Task: estimate the r2SCAN result for Mg2Ga13 (space group R-3m).
Answer: average net Bader charge per Mg atom 1.57 e and average net Bader charge per Ga atom -0.24 e

Q: What does r2SCAN+rVV10 give for monoclinic K$_3$CePu$_2$Se$_6$ (space group C2/m, no. 12)?
A: The average net Bader charge per K atom is 0.80 e, the average net Bader charge per Ce atom is 1.81 e, the average net Bader charge per Pu atom is 1.75 e and the average net Bader charge per Se atom is -1.28 e.

Task: estimate the r2SCAN result for rhombohedral Ni$_3$Zn$_2$ (space group R-3m, no. 166).
Answer: average net Bader charge per Ni atom -0.16 e and average net Bader charge per Zn atom 0.25 e

Task: estimate the r2SCAN result for Hf4Pd (space group I4/mmm).
Answer: average net Bader charge per Hf atom 0.47 e and average net Bader charge per Pd atom -1.51 e